Calculated properties

Na4Ag2PSb (Amm2, #38), Si_Sb center, 1 of 4 replaced | DFT (PBEsol) | energy of substitution: 1.85 eV
Mn2Ni3Si (P63/mmc, #194), In_Si center, 1 of 6 replaced | DFT (PBEsol) | energy of substitution: 2.45 eV
Hf2TiMoN2 (Amm2), S substituting for N (next to 4 Hf, 1 Mo and 1 Ti), 1 in 8 | DFT (PBEsol) | near-Fermi-level density of states (DOS, window half-width ≈ 0.4 eV): 0.590 states/eV per atom
Cu2AlBS4 (100) surface (I-4, #82), slab thickness = 5.1 Å | hybrid DFT (HSE06) (remark: doubtful: the cells may differ in a second way, such as a distortion that only some of them made, so their differences needn't come from the stated change) | conduction band minimum below the vacuum level: 3.28 eV